DFT results

1. sulvanite-type Cu₃VTe₄ (space group P4̄3m), v_V[0], vanadium chemical potential at its upper limit: r2SCAN+rVV10 defect formation enthalpy ΔHf 3.51 eV
2. LaAu₂ (space group P6/mmm), V_La[0], lanthanum chemical potential at its upper limit: r²SCAN defect formation enthalpy ΔHf 3.56 eV
3. Ti2V3Fe (space group R-3m), neutral V vacancy, V-rich: r²SCAN defect formation enthalpy ΔHf 2.82 eV
4. V₄SiC₂ (space group Cmcm), v_V[0], 4c site (0, 0.42, 0.25), under V-rich conditions: r²SCAN defect formation enthalpy ΔHf 2.53 eV
5. orthorhombic perovskite ZnGeO₃, V_O[0], Wyckoff position 8d at (0.19, 0.56, 0.68), in the O-rich limit: r²SCAN defect formation enthalpy ΔHf 4.63 eV
6. Ti4GeSi7 (space group I212121), neutral Ti vacancy, site 4c at 0 0.25 0.88, Ti-rich: r²SCAN defect formation enthalpy ΔHf 3.89 eV
7. Mg2VO3(PO4) (space group Cm), neutral O vacancy, site 2a at 0.52 0 0.53, O-rich: r²SCAN defect formation enthalpy ΔHf 4.25 eV
8. ScTaO4 (space group Pnc2), neutral Ta vacancy, Ta-rich: r²SCAN defect formation enthalpy ΔHf 16.28 eV